First-principles data

Within PBE, a (100)-oriented MgAg₃ surface (I4/mmm) (slab thickness = 4.1 Å) (remark: doubtful: it includes the strain energy of another functional's geometry) is found to have a surface energy γ of 0.88 J m-2. Within PBEsol, the (10-10) surface of wurtzite AlN (P63mc) (8.1 Å film) (remark: doubtful: it includes the strain energy of another functional's geometry) is found to have a surface energy γ of 2.25 J m-2. a (101̄0)-oriented InTe surface (P6₃/mmc) (slab thickness = 15.0 Å) was studied in MACE-MPA-0 (machine-learned potential), where its surface energy γ equals 0.17 J m-2. Within rSCAN, a (010)-oriented ordered Cd₀.₇₅Zn₀.₂₅Se surface (Cm) (slab thickness = 10.5 Å) (remark: doubtful: it includes the strain energy of another functional's geometry) is found to have a surface energy γ of 0.31 J m-2. a (010)-oriented ordered PtIn₁.₅Al₀.₅ surface (Cmmm) (slab thickness = 18.8 Å) was studied in PBEsol, where its surface energy γ equals 1.26 J m-2. a (112̄0)-oriented ordered MgS₀.₅Se₀.₅ surface (R3̄m) (slab thickness = 7.5 Å) was studied in r2SCAN (remark: doubtful: it includes the strain energy of another functional's geometry), where its surface energy γ equals 0.84 J m-2. Within r²SCAN+D3(BJ)-ATM+SOC, a (100)-oriented matlockite-type SrFCl surface (slab thickness = 6.2 Å) (remark: doubtful: it includes the strain energy of another functional's geometry) is found to have a surface energy γ of 0.72 J m-2. Within r²SCAN+rVV10, a (110)-oriented B2 TiRu surface (Pm3̄m) (slab thickness = 10.8 Å) (remark: doubtful: it includes the strain energy of another functional's geometry) is found to have a surface energy γ of 3.09 J m-2. Within MACE-MPA-0 (machine-learned potential), a (0001)-oriented MoSn₂ surface (P6₂22) (slab thickness = 7.4 Å) is found to have a surface energy γ of 0.83 J m-2. a (010)-oriented SnSi₃CGe₃ surface (Cm) (slab thickness = 5.7 Å) was studied in PET-OMat-S (machine-learned potential), where its surface energy γ equals 0.79 J m-2. Within EAM (force field), the (001) surface of FeCo2 (Cmcm) (4.1 Å film) is found to have a surface energy γ of 1.80 J m-2. Within r2SCAN, a (110)-oriented B1 LiH surface (slab thickness = 8.5 Å) is found to have a surface energy γ of 0.78 J m-2. a (100)-oriented PtCu₅ surface (C2/m) (slab thickness = 20.9 Å) was studied in AM05 (remark: doubtful: it includes the strain energy of another functional's geometry), where its surface energy γ equals 2.03 J m-2. Within MACE-MPA-0 (machine-learned potential), a (010)-oriented NiAg₂Cu₂Al₅ surface (Cm) (slab thickness = 6.1 Å) is found to have a surface energy γ of 1.11 J m-2. Within PBEsol, the (100) surface of HfZrO4 (Pmmn) (5.4 Å film) is found to have a surface energy γ of 1.83 J m-2. Within LDA, the (100) surface of HgSO4 (Pmn21) (16.4 Å film) is found to have a surface energy γ of 0.48 J m-2. a (101̄0)-oriented W₂Ta surface (P3̄m1) (slab thickness = 11.8 Å) was studied in PET-MAD-S 1.6 (machine-learned potential), where its surface energy γ equals 3.51 J m-2. a (112̄0)-oriented Ti₃Pt₃Ge₂Si surface (P3m1) (slab thickness = 6.3 Å) was studied in PBE, where its surface energy γ equals 1.95 J m-2. Within PBE+D3(BJ), a (112̄0)-oriented GaAlO₃ surface (R3c) (slab thickness = 4.9 Å) (remark: doubtful: it includes the strain energy of another functional's geometry) is found to have a surface energy γ of 1.89 J m-2. Within PBEsol, the (11-20) surface of CoNiSi4 (R-3m) (3.8 Å film) is found to have a surface energy γ of 1.73 J m-2. Within revPBE, the (0001) surface of β-Si3N4 (P63/m) (7.3 Å film) (remark: doubtful: it includes the strain energy of another functional's geometry) is found to have a surface energy γ of 2.51 J m-2. As measured, Si3N4 (phase not stated) has a mean surface energy of 1.8 J/m² (clean powder). a (112̄0)-oriented Sr₂N surface (R3̄m) (slab thickness = 9.5 Å) was studied in MACE-MPA-0 (machine-learned potential), where its surface energy γ equals 0.59 J m-2. Within PBEsol, a (010)-oriented orthorhombic Co₂P surface (slab thickness = 5.2 Å) is found to have a surface energy γ of 2.47 J m-2. Within MACE-MPA-0+D3(BJ) (machine-learned potential), the (10-10) surface of wurtzite CdO (P63mc) (9.4 Å film) is found to have a surface energy γ of 0.91 J m-2. When CdO (Fm-3m) is measured, the mean surface energy is 0.5 J/m² (rough surface enthalpy from heat of dissolution of powder, heat of solution calorimetry). a (110)-oriented ZrSiO₄ surface (F4̄3m) (slab thickness = 5.8 Å) was studied in PBEsol, where its surface energy γ equals 1.41 J m-2. Within PBE, a (100)-oriented YScInN₃ surface (Imm2) (slab thickness = 10.0 Å) is found to have a surface energy γ of 1.98 J m-2. Within PBE, a (100)-oriented ordered Hf₀.₂₅Zr₀.₂₅Ti₀.₅O₂ surface (Imm2) (slab thickness = 10.1 Å) is found to have a surface energy γ of 0.80 J m-2. Within LDA, the (11-20) surface of GeSi3C3Sn (P3m1) (5.0 Å film) is found to have a surface energy γ of 1.36 J m-2. a (101)-oriented Mg₂Ni surface (I4/mcm) (slab thickness = 9.9 Å) was studied in MACE-MPA-0 (machine-learned potential), where its surface energy γ equals 0.99 J m-2. Within PET-OMAD-S (machine-learned potential), a (112̄0)-oriented WC-type MoN surface (slab thickness = 8.5 Å) is found to have a surface energy γ of 2.06 J m-2. Within PBE, a (101̄0)-oriented GeTe surface (P6₃/mmc) (slab thickness = 18.4 Å) (remark: doubtful: it includes the strain energy of another functional's geometry) is found to have a surface energy γ of 0.23 J m-2. Within r2SCAN, a (100)-oriented Cs₂PdI₆ surface (I4/mmm) (slab thickness = 18.5 Å) is found to have a surface energy γ of 0.13 J m-2.